tetragonal YPtIn6 (P4/mmm) by r²SCAN => rigidity modulus 19.8 GPa, E 54.2 GPa, Poisson's ratio ν 0.37, D_calc 8.21 g/cc, B 68.7 GPa, Ranganathan–Ostoja-Starzewski anisotropy index 0.26
tetragonal Ca2Rh3PdSn4 (P-4m2) by r²SCAN => rigidity modulus 12.4 GPa, E 35.6 GPa, Poisson's ratio ν 0.44, D_calc 7.46 g/cc, B 92.2 GPa, Ranganathan–Ostoja-Starzewski anisotropy index 1.8
orthorhombic ordered Ta0.5Nb0.5CuAl (Amm2) by r²SCAN => rigidity modulus 107 GPa, E 267 GPa, Poisson's ratio ν 0.25, D_calc 8.72 g/cc, B 177 GPa, Ranganathan–Ostoja-Starzewski anisotropy index 0.01
monoclinic MnIn2AlS6 (C2/c) by r²SCAN => rigidity modulus 27.7 GPa, E 73.4 GPa, Poisson's ratio ν 0.32, D_calc 3.94 g/cc, B 69.1 GPa, Ranganathan–Ostoja-Starzewski anisotropy index 1.4
BiMnVO5 (P-1) by r2SCAN+U => rigidity modulus 33.5 GPa, E 84.7 GPa, Poisson's ratio ν 0.26, D_calc 5.97 g/cc, B 55.6 GPa, Ranganathan–Ostoja-Starzewski anisotropy index 0.86
antiperovskite Ca3SnN by r²SCAN => rigidity modulus 38.9 GPa, E 95.4 GPa, Poisson's ratio ν 0.23, D_calc 3.60 g/cc, B 58.0 GPa, Ranganathan–Ostoja-Starzewski anisotropy index 0.30
Sr2Ir5Si4 (Fmmm) by r²SCAN => rigidity modulus 71.9 GPa, E 185 GPa, Poisson's ratio ν 0.29, D_calc 10.5 g/cc, B 144 GPa, Ranganathan–Ostoja-Starzewski anisotropy index 0.64
monoclinic InAlTe3 (Cc) by r2SCAN+rVV10 => rigidity modulus 15.7 GPa, E 39.2 GPa, Poisson's ratio ν 0.25, D_calc 5.13 g/cc, B 26.0 GPa, Ranganathan–Ostoja-Starzewski anisotropy index 1.3
Sr2Rh4SnGe3 (P-4m2) by r²SCAN => rigidity modulus 39.2 GPa, E 105 GPa, Poisson's ratio ν 0.34, D_calc 7.87 g/cc, B 113 GPa, Ranganathan–Ostoja-Starzewski anisotropy index 0.31
hexagonal GdNi4B (P6/mmm) by r²SCAN => rigidity modulus 82.0 GPa, E 212 GPa, Poisson's ratio ν 0.29, D_calc 9.09 g/cc, B 171 GPa, Ranganathan–Ostoja-Starzewski anisotropy index 0.05
rhombohedral BaSrIrGa (R3m) by r2SCAN+rVV10 => rigidity modulus 7.6 GPa, E 20.9 GPa, Poisson's ratio ν 0.37, D_calc 5.89 g/cc, B 23.1 GPa, Ranganathan–Ostoja-Starzewski anisotropy index 4.8
tetragonal Pd3AgGa2 (P4/mmm) by r²SCAN => rigidity modulus 42.1 GPa, E 115 GPa, Poisson's ratio ν 0.37, D_calc 10.5 g/cc, B 146 GPa, Ranganathan–Ostoja-Starzewski anisotropy index 1.1
tetragonal SrRu2AsP (I4mm) by r²SCAN => rigidity modulus 48.3 GPa, E 123 GPa, Poisson's ratio ν 0.27, D_calc 6.88 g/cc, B 77.9 GPa, Ranganathan–Ostoja-Starzewski anisotropy index 2.0
tetragonal SrZnSbF (P4/nmm) by r²SCAN => rigidity modulus 18.6 GPa, E 49.8 GPa, Poisson's ratio ν 0.34, D_calc 5.58 g/cc, B 50.2 GPa, Ranganathan–Ostoja-Starzewski anisotropy index 1.8
tetragonal La5CO4 (I4/m) by r²SCAN => rigidity modulus 65.3 GPa, E 167 GPa, Poisson's ratio ν 0.28, D_calc 7.17 g/cc, B 124 GPa, Ranganathan–Ostoja-Starzewski anisotropy index 0.25
LaRhGe (P21/c) by r²SCAN => rigidity modulus 24.1 GPa, E 65.7 GPa, Poisson's ratio ν 0.36, D_calc 7.95 g/cc, B 79.6 GPa, Ranganathan–Ostoja-Starzewski anisotropy index 1.2
tetragonal LuCrO4 (I4_122) by r2SCAN+U => rigidity modulus 55.3 GPa, E 148 GPa, Poisson's ratio ν 0.33, D_calc 6.39 g/cc, B 147 GPa, Ranganathan–Ostoja-Starzewski anisotropy index 1.5
tetragonal HfCuGaGe (P4/nmm) by r²SCAN => rigidity modulus 72.6 GPa, E 182 GPa, Poisson's ratio ν 0.26, D_calc 9.89 g/cc, B 123 GPa, Ranganathan–Ostoja-Starzewski anisotropy index 0.31
tetragonal Ir4SiP (P4/mmm) by r²SCAN => rigidity modulus 82.2 GPa, E 225 GPa, Poisson's ratio ν 0.37, D_calc 15.8 g/cc, B 289 GPa, Ranganathan–Ostoja-Starzewski anisotropy index 3.7
cubic Ru2CrGe (Fm-3m) by r²SCAN => rigidity modulus 149 GPa, E 372 GPa, Poisson's ratio ν 0.25, D_calc 10.2 g/cc, B 252 GPa, Ranganathan–Ostoja-Starzewski anisotropy index 0.04
orthorhombic PrLuSe3 (Cmcm) by r2SCAN+rVV10 => rigidity modulus 35.2 GPa, E 90.8 GPa, Poisson's ratio ν 0.29, D_calc 7.06 g/cc, B 72.0 GPa, Ranganathan–Ostoja-Starzewski anisotropy index 0.45
monoclinic Ba4Pd (P2/m) by r2SCAN+rVV10 => rigidity modulus 5.7 GPa, E 14.4 GPa, Poisson's ratio ν 0.27, D_calc 4.15 g/cc, B 9.9 GPa, Ranganathan–Ostoja-Starzewski anisotropy index 4.1
monoclinic C14H14CdN6O3S2 (C2/c) by r2SCAN+rVV10 => rigidity modulus 6.1 GPa, E 16.5 GPa, Poisson's ratio ν 0.35, D_calc 1.89 g/cc, B 15.4 GPa, Ranganathan–Ostoja-Starzewski anisotropy index 5.2
orthorhombic Zr6FeRu5 (Immm) by r²SCAN => rigidity modulus 80.0 GPa, E 209 GPa, Poisson's ratio ν 0.31, D_calc 8.94 g/cc, B 182 GPa, Ranganathan–Ostoja-Starzewski anisotropy index 0.44